Calculated properties

monolayer of Al2SSe2 adopting the α-In2Se3 structure, layer sequence Se–Al–Se–Al–S from top to bottom, geometry optimized from a polar guess, CN 4 metal at the bottom and CN 6 metal at the top / DFT (PBEsol) (remark: not checked against measurements; another form is lower than the polar one) / vacuum-aligned VBM (upper-side vacuum): -6.281 eV / E_CBM w.r.t. the vacuum above the top surface: -5.155 eV